First-principles data

Compound & Space group & Case & Method & Result \\
\hline
Zr$_3$Te$_5$Se & R3, rhombohedral & - & r2SCAN+D3(BJ) & density ρ 6.074 g/cm3; average distance from each atom to its closest neighbor 2.804 Å; a-axis length 6.839 Å; unit-cell parameter c 20.06 Å; mean Zr-site bond distance (CN = 6) 2.867 Å \\
LuAgO & P4/nmm, tetragonal & - & HSE & formation energy per atom -2.1 eV/atom \\
Hg4Zn3Se2Te5 & R3m & +2.4% biaxial strain in the (11-20) plane & DFT-LDA & V/N 30 Å³/atom \\
As2OSe2 & C2/m & - & rVV10 & formation energy per atom -0.4 eV/atom \\
Li3Ba2SrP3 & R32 & - & GGA-PBEsol & polycrystalline P-wave velocity 4.580 km/s; transverse wave speed c$_T$ in a polycrystalline solid 2.686 km/s; θ$_D$ from elastic constants 309.2 K \\
MnIr$_2$ & Cmmm, orthorhombic & ε_[010] = +2.4%, uniaxial & SevenNet-l3i5 (machine-learned potential) & total energy per atom referenced to zero strain 6.114 meV atom⁻¹; uniaxial stress (tension positive) 6.187 GPa \\
Na3Eu2BiS6 & C2/m & - & PET-OMat-S (machine-learned potential) & transverse wave speed c$_T$ in a polycrystalline solid 2.322 km/s; θ$_D$ from elastic constants 265.3 K \\
In$_2$Ga$_2$SeS$_3$ & Pm, monoclinic & - & r2SCAN+SOC & hole effective mass (harmonic mean over directions) 0.730 m₀; InGaS$_2$–InGaSe$_2$ mixing energy (P21/m endmembers as reference) 7.095 meV atom⁻¹ \\